Calculated properties

According to optB88-vdW//r2SCAN+rVV10, the reaction [C4H9S]* + ZrCp(NMe2)3 → NMe2* + [C4H9S]Zr(C5H5)(NMe2)2 (ZrCp(NMe2)3 = (cyclopentadienyl)tris(dimethylamido)zirconium) at a full inhibitor layer of butanethiol (bound by BuSH + OH* → C4H9S* + H2O; 3.3 per nm²) on amorphous HfO₂ film surface with an areal OH density of 6.7/nm² (surface cell area 1.19 nm²) (remark: not checked against measurements; one patch of a glass that a learned potential made) has a reaction energy with the products still adsorbed, referenced to the separated reactants of -0.74 eV and an overall energy change of reaction from isolated reactants to isolated products of 0.36 eV.